Q: What does DFT (r2SCAN) give for an In atom (bonded to 6 O; 3.96 Å from the defect) at an O vacancy (charge +2; the missing O was bonded to 4 In; nearest metals In at 2.2 Å, In at 2.5 Å, In at 2.9 Å, In at 3.0 Å and In at 3.6 Å) in amorphous In2O3 (remark: not checked against measurements; a learned potential made the glass; without the cell's charged background, about 0.2 eV higher per unit of positive charge; with the core hole its sign may differ)?
A: The initial-state In 1s core-level binding energy shift relative to the In average in the defect-free film is -0.03 eV and the initial-state In 1s core-level shift (CLS) from the same atom's binding energy in the pristine structure is -0.05 eV.

Task: estimate the transition-state theory on r²SCAN+rVV10 result for an inhibitor layer of pyridine (bound by pyridine → pyridine*) on wurtzite-type CoO(0001) surface with a bridging OH coverage of 5.7 nm⁻² (model of the native oxide of Co) (inhibitor coverage 0.7 nm⁻² (molecules), 1.40 nm² cell) (remark: this method missed its lab check on layers' densities and losses; this layer may not form).
Answer: log10[k_des,mol (s⁻¹)] at 150 °C 6.3, log10[k_des,mol (s⁻¹)] at 250 °C 8.3, log10[k_des,mol (s⁻¹)] at 350 °C 9.7 and log10[k_des,mol (s⁻¹)] at 450 °C 10.6